DFT results

Q: What does PET-OMat-S (machine-learned potential) give for InGa3As2Sb2 in R3m (-3% biaxial strain in the (11-20) plane)?
A: The wavenumber of the lowest-lying optical phonon at the Brillouin zone centre (negative if imaginary) is 22.38 cm⁻¹.

Q: What does r2SCAN meta-GGA give for monoclinic GeSi3C3Sn in Cm, no. 8?
A: The average volume per atom is 14 Å³ per atom.

Q: What does r2SCAN meta-GGA give for tetragonal YRh2PtB in P4/mmm, no. 123 (keeping the LaRh2PtB lattice)?
A: The avg. NN distance r_NN is 2.321 Å and the mean distance between the yttrium site and the 12 closest atoms is 3.039 Å.

Q: What does DFT-LDA give for tetragonal Rb2NaLiBr4 in P4mm, no. 99?
A: The highest zone-center phonon frequency of the computed cell is 363.5 cm⁻¹.

Task: estimate the SevenNet-0 (machine-learned potential) result for Ru2NiAl3 in P-3m1 (+1.5% biaxial strain in the (0001) plane).
Answer: average volume per atom 13 Å³ per atom

Q: What does OFR2 give for tetragonal Cu4Si in I4/m, no. 87 (+1.5% [001] uniaxial strain)?
A: The DOS within ~0.2 eV of E_F is 0.262 states/eV per atom, the energy relative to the unstrained structure is 0.959 meV atom⁻¹ and the uniaxial stress (tension positive) is 1.730 GPa.

Q: What does DFT (PBEsol) give for tetragonal AgHg2AlS4 in I-42m, no. 121?
A: The conduction-band effective mass is 0.09 m_e.

Task: estimate the PET-MAD-S 1.6 (machine-learned potential) result for rhombohedral In3Al2P4Sb in R3m, no. 160.
Answer: average volume per atom 25 Å³ per atom